DFT results

Q: What does optB86b-vdW on r2SCAN geometries give for potassium impurity atoms dissolved in wolfram (W) (Im-3m) (remark: the same calculation in r2SCAN missed its lab check on differences between solutes)?
A: The activation energy for vacancy-mediated diffusion at equilibrium, referenced to the most stable site is 4.48 eV.

Task: estimate the optB86b-vdW on r2SCAN geometries result for potassium impurity atoms dissolved in aluminium (Al) (Fm-3m) (remark: the same calculation in r2SCAN missed its lab check on differences between solutes).
Answer: activation energy for vacancy-mediated diffusion at equilibrium, referenced to the most stable site 0.58 eV

Q: What does RPBE on r2SCAN geometries give for palladium impurity atoms dissolved in osmium (Os) (P6₃/mmc) (remark: the same calculation in r2SCAN missed its lab check on differences between solutes)?
A: The activation energy for vacancy-mediated diffusion at equilibrium, referenced to the most stable site is 5.67 eV.

Q: What does RPBE on r2SCAN geometries give for yttrium impurity atoms dissolved in copper (Cu) (Fm-3m) (remark: the same calculation in r2SCAN missed its lab check on differences between solutes)?
A: The activation energy for vacancy-mediated diffusion at equilibrium, referenced to the most stable site is 1.08 eV.

Q: What does RPBE on r2SCAN geometries give for scandium impurity atoms dissolved in columbium (Nb) (Im-3m) (remark: the same calculation in r2SCAN missed its lab check on differences between solutes)?
A: The activation energy for vacancy-mediated diffusion at equilibrium, referenced to the most stable site is 2.77 eV.

Task: estimate the RPBE on r2SCAN geometries result for lithium impurity atoms dissolved in elemental tantalum (Ta) (Im-3m) (remark: the same calculation in r2SCAN missed its lab check on differences between solutes).
Answer: activation energy for vacancy-mediated diffusion at equilibrium, referenced to the most stable site 3.50 eV